Calculated properties

## Hf(NEtMe)4 adsorbed on amorphous Al2O3 with 7.2 F per nm², associative (non-dissociative) adsorption at 0.45 nm⁻²
RPBE-D3//r²SCAN+rVV10 results
remark: not checked against measurements; one small patch, and a learned potential made the glass; the surface is metastable, as it has a lower form; a bond of the surface opens
adsorption energy (negative if bound): -2.35 eV

## H₂S/β-Si₃N₄(101̄0) adsorption system with site densities of 4.5 per nm² for NH₂ and 4.5 per nm² for NH, associative (non-dissociative) adsorption at 0.76 nm⁻²
RPBE-D3//r²SCAN+rVV10 results
remark: not checked against measurements
adsorption energy (negative if bound): -0.47 eV

## SF6 adsorbed on Si(110), with one H on each top Si atom, coverage 0.80 per nm², intact
RPBE-D3//r²SCAN+rVV10 results
remark: not checked against measurements
adsorption energy (negative if bound): -0.14 eV

## Hf(OiPr)4 adsorbed on amorphous SiO2 with 4.1 F per nm², associative (non-dissociative) adsorption at 0.69 nm⁻²
RPBE-D3//r²SCAN+rVV10 results
remark: not checked against measurements; one small patch, and a learned potential made the glass; counts from the monomer, though the vapour can be largely dimers; the surface is metastable, as it has a lower form
adsorption energy (negative if bound): -0.97 eV

## HBr adsorbed on diamond(100)-(2×1), with one H on each dimer atom, coverage 0.99 per nm², intact
rev-vdW-DF2//r²SCAN+rVV10 results
remark: not checked against measurements
adsorption energy (negative if bound): -0.14 eV

## cod adsorbed on Ru(0001), cod: 1,5-cyclooctadiene
optB88-vdW//rev-vdW-DF2 results
remark: the same calculation in rev-vdW-DF2 missed its lab check
adsorption energy E_ads (negative = bound): -2.04 eV
formation energy relative to CH₄(g) and H₂(g): 6.09 eV

## hydroxylated monoclinic HfO₂(1̄11) (2.3 terminal OH and 2.3 bridging OH per nm²) with adsorbed H₂S, associative (non-dissociative) adsorption at 0.76 nm⁻²
rev-vdW-DF2//r²SCAN+rVV10 results
remark: not checked against measurements
adsorption energy (negative if bound): -0.83 eV

## Cl* on Ir(111)
optB88-vdW//rev-vdW-DF2 results
remark: the same calculation in rev-vdW-DF2 missed its lab check
adsorption energy E_ads (negative = bound): -3.12 eV
formation energy relative to HCl(g) and H₂(g): -0.92 eV

## RhCl(CO)₂ adsorbed on the H-precovered (11.9 nm⁻²), Al/Rh-terminated RhAl(110) surface, simulation cell of 1.01 nm² in the surface plane
r²SCAN+rVV10//rev-vdW-DF2 results
remark: the same calculation in rev-vdW-DF2 missed its lab check on clean surfaces
adsorption energy E_ads (negative = bound): -3.24 eV

## HexSH adsorbed on bare Co(0001), coverage 0.68 per nm², intact
r²SCAN+rVV10 results
remark: this method missed its lab check; at best metastable, as a reacted form is lower in r2SCAN+rVV10
adsorption energy (negative if bound): -1.82 eV

## Mo(NMe2)4 adsorbed on amorphous Si2N2O with 1.7 NH2, 3.4 OH and 3.4 NH per nm², associative (non-dissociative) adsorption at 0.85 nm⁻²
ωB97M-V//r²SCAN+rVV10 results
remark: not checked against measurements; one small patch, and a learned potential made the glass; the surface is metastable, as it has a lower form
adsorption energy (negative if bound): -0.91 eV

## Mo(PhEt)2 adsorbed on Mo(321), PhEt: ethylbenzene
RPBE//rev-vdW-DF2 results
remark: the same calculation in rev-vdW-DF2 missed its lab check
adsorption energy E_ads (negative = bound): -2.89 eV
formation energy (reference species: Mo(s), CH₄(g), H₂(g)): 15.92 eV

## OH adsorbed on AlN(0001), with NH2 on three in four of the top Al atoms and NH3 on the rest, coverage 1.00 per nm², intact
HSE06-D3//r²SCAN+rVV10 results
remark: not checked against measurements; the slab has an unscreened polarization field
adsorption energy (negative if bound): -0.56 eV

## SiMe3(NHSiMe3) adsorbed on bare monoclinic ZrO2(-111), associative (non-dissociative) adsorption at 0.75 nm⁻²
r²SCAN+rVV10 results
remark: not checked against measurements; at best metastable, as a reacted form is lower in r2SCAN+rVV10
adsorption energy (negative if bound): -1.38 eV

## atomic Br adsorbed on Si-terminated ZrSi2(021) (axes c < a < b)
rev-vdW-DF2 results
remark: this method missed its lab check
adsorption energy E_ads (negative = bound): -3.48 eV
formation energy relative to HBr(g) and H₂(g): -1.80 eV

## MoF₆ on NH-covered TiN(111) (θ = 1 ML NH, next-layer N sites), associative (non-dissociative) adsorption at 1.08 nm⁻²
rev-vdW-DF2 results
remark: not checked against measurements; an idealized termination
adsorption energy (negative if bound): -1.65 eV

## AlH2(acac) adsorbed on Al-terminated θ-CuAl2(001), acac: acetylacetonate
RPBE//rev-vdW-DF2 results
remark: the same calculation in rev-vdW-DF2 missed its lab check; the surface itself rearranges
adsorption energy E_ads (negative = bound): -0.73 eV
energy of formation from Al(s), CH₄(g), H₂O(g) and H₂(g): 4.45 eV

## Si(OEt)4 adsorbed on fluorinated wurtzite ZnO(10-10), with 11.9 F per nm², associative (non-dissociative) adsorption at 0.50 nm⁻²
ωB97M-V//r²SCAN+rVV10 results
remark: not checked against measurements; the surface is metastable, as it has a lower form; a bond of the surface opens
adsorption energy (negative if bound): -1.91 eV

## HI adsorbed on bare anatase TiO2(101), coverage 0.86 per nm², intact
ωB97M-V//r²SCAN+rVV10 results
remark: not checked against measurements; at best metastable, as a reacted form is lower in r2SCAN+rVV10
adsorption energy (negative if bound): -0.47 eV

## Al(N(CH₃)₂)3* on Al/Ir-terminated IrAl(110)
r²SCAN+rVV10//rev-vdW-DF2 results
remark: the same calculation in rev-vdW-DF2 missed its lab check
adsorption energy E_ads (negative = bound): -3.18 eV
energy of formation from Al(s), CH₄(g), NH₃(g) and H₂(g): 2.54 eV

## Rh(CH₂CHCH₂)₃* on CH₂CHCH₂-precovered Rh(111), 1.9 CH₂CHCH₂ nm⁻², simulation cell of 1.57 nm² in the surface plane
rev-vdW-DF2 results
remark: this method missed its lab check on clean surfaces
adsorption energy E_ads (negative = bound): -1.08 eV

## Si(OEt)4 adsorbed on Si0.5Ge0.5(100)-(2×1), with one H on each dimer atom, associative (non-dissociative) adsorption at 0.82 nm⁻²
RPBE-D3//r²SCAN+rVV10 results
remark: not checked against measurements; one random arrangement of the alloy
adsorption energy (negative if bound): -0.55 eV

## BH₂N(C(CH₃)(NCH₃))(CH₃) surface species on copper (111)
rev-vdW-DF2 results
remark: this method missed its lab check
adsorption energy E_ads (negative = bound): -1.17 eV
formation energy relative to BH₃(g), NH₃(g), CH₄(g) and H₂(g): 1.92 eV

## C2H2 adsorbed on a free monolayer of MoS2, coverage 0.72 per nm², intact
RPBE-D3//r²SCAN+rVV10 results
remark: not checked against measurements
adsorption energy (negative if bound): -0.18 eV